DFT results

Compound, Symmetry, System, Theory, Result
HfPdSi (001), Pnma, 15.1 Å thick layer, PBEsol, work function 3.92 eV
BiSb3O2S4, Cm, -, DD-r2SCANH, calculated band gap 2.18 eV
ordered In0.25Al0.75N, P2_1, "silicon atom occupying a nitrogen lattice site (site 1 of 4), 1 of 16 replaced", LDA, calculated widest gap near the Fermi level 1.070 eV; calculated gap between filled and empty levels 0.043 eV
ordered Sn0.0625Ge0.875Si0.0625, P3m1, -, PBEsol, shear modulus (Hill average) 42.69 GPa; Young's modulus (Hill average) 105.1 GPa; elastic constant C11 124.9 GPa; elastic constant C12 39.13 GPa; elastic constant C13 29.34 GPa
Ta2WMoO11, R3m, "zirconium atom occupying a tantalum lattice site (site 2 of 2), 1 of 4 replaced", rVV10, net spin moment of the cell 0.995 μB; largest spin moment on one atom 0.229 μB
Tl2HgSnTe4 (100), I-42m, 16.8 Å thick layer, r2SCAN, surface energy 0.17 J/m²
Re4FeSi3, I4/mcm, -, PBEsol, volume 12.9 Å³ per atom
tantalum hemicarbide (10-10), P-31m, 7.8 Å thick layer, r2SCAN+SOC, density of states within about 0.2 eV of the Fermi level 0.528 states/eV per atom